Computed values

| formula | space group | method | remark | lowest zone-center optical phonon frequency (negative if imaginary) [cm-1] |
|---|---|---|---|---|
| ZrHf2S6 | C2/m, no. 12 | PBE+D3(BJ) | - | 55.74 |
| ordered PbS0.5Se0.5 | Pmn2_1, no. 31 | MACE-MPA-0 (machine-learned potential) | - | 25.23 |
| MoCrCN | P3m1, no. 156 | PBE | doubtful | 222.4 |
| In2ScYN4 | C2/m, no. 12 | PET-OMAD-S (machine-learned potential) | - | 121.2 |
| Al2Ga3As2Sb3 | Cm, no. 8 | PBEsol | - | 49.01 |
| PdPtSi | F-43m, no. 216 | PET-OMat-S (machine-learned potential) | - | 169.4 |
| Sn2Ni3Sb2 | C2/m, no. 12 | PET-OMat-S (machine-learned potential) | - | 84.33 |
| Ga5AlAs6 | Cm, no. 8 | PBE | - | 60.12 |
| CoCuSi2 | Pmn21 | SevenNet-0 (machine-learned potential) | doubtful: it relaxed to a cell whose proportions differ from the given one's by over 8% | 101.3 |
| Hf3ZrN4 | C2/m | PET-OMat-S (machine-learned potential) | - | 114.2 |
| Ag3Ni2 | C2/m, no. 12 | PET-OMat-S (machine-learned potential) | - | 91.07 |
| PtTiSi2 | Pmc2_1, no. 26 | PET-OMat-S (machine-learned potential) | - | 77.69 |
| GaInSeTe | R3m, no. 160 | PBE+D3(BJ) | - | 42.79 |
| MgSiO3 (magnesium metasilicate) | C2/m, no. 12 | SevenNet-l3i5 (machine-learned potential) | - | 160.5 |
| NbTaN | P3m1, no. 156 | PBEsol | - | 136.6 |
| MnNbBaAs2 | I-4m2, no. 119 | PET-OMat-S (machine-learned potential) | - | 81.97 |
| ordered In0.8Al0.2As | R3m, no. 160 | PBEsol | - | 31.39 |
| NiPtCo | I4mm, no. 107 | PET-OMat-S (machine-learned potential) | - | 130.7 |
| NbWO4 | Cmmm | PET-MAD-S 1.6 (machine-learned potential) | - | 109.0 |
| Hf2ZrTi2N5 | I4/mmm | PET-MAD-S 1.6 (machine-learned potential) | - | 86.67 |
| HfWTe8 | P422 | MACE-MPA-0 (machine-learned potential) | - | 37.79 |
| Al2GaAsSb2 | Imm2, no. 44 | MACE-MPA-0 (machine-learned potential) | - | 68.72 |
| VGaC2 | P3m1, no. 156 | PET-OMAD-S (machine-learned potential) | - | 81.52 |
| NiPtK4 | R-3m, no. 166 | PET-OMat-S (machine-learned potential) | - | 36.04 |